{"compound": "MnNi5", "space_group": "Cmmm", "system": "interstitial Cl", "method": "r²SCAN", "remark": "with the framework broken", "binding energy of one added Cl atom [eV]": -3.65}
{"compound": "DyRhSb", "space_group": "Pnma", "method": "r²SCAN", "volume [Å³ per atom]": 21.1}
{"compound": "Mg2NiO3", "space_group": "C2/m", "method": "r²SCAN+U+rVV10", "volume [Å³ per atom]": 9.2}
{"compound": "RbTi2OSe2", "space_group": "P4/mmm", "method": "r²SCAN", "density [g/cm³]": 4.61, "energy above competing phases [meV/atom]": -47, "cohesive energy [eV/atom]": 4.95, "states at Fermi level [per eV per atom]": 0.22}
{"compound": "BaCuGa2(010) slab", "space_group": "Cmcm", "method": "r²SCAN", "remark": "on (010), C next to Ba, H to Ba and Ga", "barrier to splitting gaseous CH4 in r2SCAN [eV]": 0.80, "barrier to splitting adsorbed CH4 in r2SCAN [eV]": 0.93, "transition-state energy for splitting CH4 in r2SCAN [eV]": 0.80, "energy of CH4's fragments side by side in r2SCAN [eV]": -0.02}
{"compound": "tetragonal BaMoO4", "method": "r²SCAN", "electronic permittivity": 3.38, "lowest optical vibration at Γ [cm⁻¹]": 77, "highest vibration at Γ, with the longitudinal shift [cm⁻¹]": 910, "mean frequency of the polar vibrations [cm⁻¹]": 125}
{"compound": "Mg2Ge2As3P", "space_group": "C2", "method": "HSE", "calculated least direct gap [eV]": 1.77, "density [g/cm³]": 3.89, "energy above competing phases [meV/atom]": 13}
{"compound": "WO3", "space_group": "P4/nmm", "method": "r²SCAN+rVV10", "density [g/cm³]": 6.96, "energy above competing phases [meV/atom]": 18, "cohesive energy [eV/atom]": 6.55, "measured": "WO3 (P21/c): cohesive energy = 2439.8 kJ/mol (enthalpy of atomisation at 298.15 K); WO3 (monoclinic, P21/c): density = 7.2 g/cm³"}
{"compound": "La2Rh3Ge(10-14) slab", "space_group": "R-3m", "method": "r²SCAN", "surface energy [J/m²]": 1.25}
{"compound": "BaLa2F8", "space_group": "C2/m", "method": "r²SCAN, harmonic", "lowest optical phonon at Γ (negative if imaginary) by r2SCAN [cm⁻¹]": 29, "highest phonon at Γ without the LO shift by r2SCAN [cm⁻¹]": 414, "lowest phonon among the waves that double the cell (negative if imaginary) by r2SCAN [cm⁻¹]": -47, "most imaginary phonon (negative, or 0 if there is none) by r2SCAN [cm⁻¹]": -47, "top of the phonon spectrum by r2SCAN [cm⁻¹]": 462}
{"compound": "Nb5Se4", "space_group": "I4/m", "system": "(110) surface", "method": "RPBE", "adsorption energy of H by RPBE [eV]": 0.26, "adsorption energy of S by RPBE [eV]": -0.73, "adsorption energy of H less that of S by RPBE [eV]": 0.99}
{"compound": "Zr5Bi", "space_group": "P-62m", "system": "(0001) surface", "method": "r²SCAN", "surface energy [J/m²]": 1.36}